DFT results

Formula; Space group; Method; Remark; Formation energy referenced to the R3 phases of CsYIn2Br6 and CsYIn2I6 [meV per atom]
Br2CsI4In2Y; #1; optB86b-vdW; doubtful: it includes the strain energy of another functional's geometry; -2.470
CsYIn2I2Br4; P1; GGA-PBEsol; doubtful: the cell and its end members may not have kept one structure; -2.009